First-principles data

tungsten carbide (P-6m2), B interstitial, lowest-energy site, B coordinated by 3 C by r2SCAN -> d_min(B-C) 1.67 Å, distance from B to the nearest ideal C lattice site 1.68 Å